Computed values

Compound, Space group, System, Method, Remark, Result
3C-silicon carbide, F4̄3m, "Ru incorporated on the Si sublattice (RuSi), 3C polytype, charge +1, spin 1/2, about D2d symmetry, nucleus: Si with 4 C at 1.88 to 1.90 Å, 3.12 Å from the atom with the most spin, mean of 8 alike", DD-PBE0 on HSE06 geometries, -, net spin on the atom (in its Voronoi cell) 0.005 electrons
hexagonal La2O3, P-3m1, "Si on La's site next to a vacancy of La, charge -1, spin 1/2, about C1 symmetry, nucleus: La with 7 O at 2.35 to 2.67 Å, 2.49 Å from the atom with the most spin, mean of 2 alike", HSE06, this charge is never the stable one, net spin on the atom (in its Voronoi cell) -0.009 electrons; net d spin on the atom (in its PAW sphere) -0.006 electrons
beta-silicon nitride, P6₃/m, "C–Mg defect pair (CSi–MgSi), charge -1, spin 1/2, about C1 symmetry, nucleus: Si with 4 N at 1.68 to 1.75 Å, 3.24 Å from the atom with the most spin", r2SCAN on HSE06 geometries, -, net spin on the atom (in its Voronoi cell) 0.004 electrons
HfZrO₄ (HZO), Pc, "Al–Sc defect pair (AlZr–ScHf), polar orthorhombic phase, Hf and Zr in alternate (001) planes, charge -1, spin 1/2, about C1 symmetry, nucleus: Hf with 7 O at 2.02 to 2.28 Å, 3.22 Å from the atom with the most spin", DD-PBE0 on HSE06 geometries, this charge is never the stable one, net spin on the atom (in its Voronoi cell) -0.003 electrons
zinc-blende SiGe, -, "Cd incorporated on the Si sublattice (CdSi), an ordered alloy, charge 0, spin 1, about C3v symmetry, nucleus: Ge with 3 Si at 2.37 Å and 1 Cd at 2.50 Å, 4.21 Å from the atom with the most spin", PBEsol on HSE06 geometries, the ground state is unsure; probably depends on the cell's size, net spin on the atom (in its Voronoi cell) 0.016 electrons
MgO (magnesium oxide), -, "Rh incorporated on the Mg sublattice (RhMg), charge 0, spin 1/2, about D4h symmetry, nucleus: Rh with 6 O at 2.12 to 2.28 Å, part of the defect and with the most spin", DD-PBE0 on HSE06 geometries, -, net spin on the atom (in its Voronoi cell) 0.794 electrons
monoclinic hafnium oxide, -, "In–Nb defect pair (InHf–NbHf), charge -1, spin 1/2, about C1 symmetry, nucleus: Hf with 7 O at 2.03 to 2.25 Å, 3.42 Å from the atom with the most spin", HSE06, -, net spin on the atom (in its Voronoi cell) 0.007 electrons; net s spin on the atom (in its PAW sphere) 0.001 electrons; net d spin on the atom (in its PAW sphere) 0.006 electrons
monoclinic zirconia, P2₁/c, "Hf–Nb defect pair (HfZr–NbZr), charge -1, spin 1, about C1 symmetry, nucleus: Nb with 7 O at 2.11 to 2.28 Å, part of the defect and with the most spin", DD-PBE0 on HSE06 geometries, -, net spin on the atom (in its Voronoi cell) 1.448 electrons